Simulation summary

At the r2SCAN+D3(BJ)-ATM level, α-AuF6O2 (external pressure of 2 GPa) shows a maximum atom-resolved spin moment of 0.336 μ_B.
According to r²SCAN, Sr2Mn2OTe2F2 in I4/mmm (-1.5% uniaxial strain along [110], other dimensions held) has a maximum atom-resolved spin moment of 4.120 μ_B, an energy relative to the unstrained structure of 1.853 meV per atom and a uniaxial stress (+ tensile, − compressive) of -1.987 GPa.
At the r2SCAN+SOC level, cubic Ba2FeLaO6 in Fm-3m (remark: not the ground state) shows a maximum atom-resolved spin moment of 2.622 μ_B and a largest orbital moment magnitude on any atom of 0.003 μ_B.
According to TASK, monoclinic AgCoInSe3 in Cm (remark: not the ground state) has a maximum atom-resolved spin moment of 2.516 μ_B.
According to M06-SX, orthorhombic CrIn2O8Sb in Cmmm (lattice parameters set to MoIn2SbO8 values) has a maximum atom-resolved spin moment of 1.635 μ_B.
At the r2SCAN+rVV10 level, rhombohedral CMnN2 in R-3m shows a maximum atom-resolved spin moment of 4.326 μ_B.
At the r²SCAN level, rhombohedral CrF6Sb in R-3 ([1-100]–[0001] shear strain: +4.5%) (remark: doubtful: it relaxed to a cell whose proportions differ from the given one's by over 8%) shows a maximum atom-resolved spin moment of 2.557 μ_B, an energy relative to the unstrained structure of 3.642 meV per atom and a shear stress of 1.818 GPa.
According to HSE03, tetragonal CeClTe in P4/nmm has a maximum atom-resolved spin moment of 0.983 μ_B.
At the HSE06 level, rhombohedral CoF6Pt in R-3 (biaxial ε∥ = -1.6%, (10-10) plane) shows a maximum atom-resolved spin moment of 2.736 μ_B, an energy relative to the unstrained structure of 1.626 meV per atom and an average in-plane stress (σxx + σyy)/2 (tensile > 0) of -1.241 GPa.
At the HSE06 level, Mg3Mn3Se4Te2 in P3m1 (on the lattice of Mg3Zn3Se4Te2) shows a maximum atom-resolved spin moment of 4.525 μ_B.
At the TASK level, monoclinic GdNbO4 in P2/c shows a maximum atom-resolved spin moment of 6.748 μ_B.
At the BEEF-vdW level, rhombohedral CeRbS2 in R-3m shows a maximum atom-resolved spin moment of 0.994 μ_B.
At the PBEsol level, orthorhombic Cl3FRb2V in Immm (+2.4% uniaxial deformation along [001], cell otherwise fixed) (remark: not the ground state) shows a maximum atom-resolved spin moment of 2.320 μ_B, an energy relative to the unstrained structure of 1.847 meV per atom and a uniaxial stress (+ tensile, − compressive) of 0.922 GPa.
According to r2SCANh, tetragonal AgTbTe2 in P-421m has a maximum atom-resolved spin moment of 6.009 μ_B.
According to HISS, hexagonal S8V3W in P-6m2 has a maximum atom-resolved spin moment of 1.139 μ_B.
When unstrained MnNiO3 (R-3) is measured, the ordered moment is 2.2 μB (for Mn, neutron diffraction). At the vdW-DF-cx level, ilmenite-type MnNiO3 in R-3 (biaxial ε∥ = -2%, (0001) plane) shows a maximum atom-resolved spin moment of 2.355 μ_B.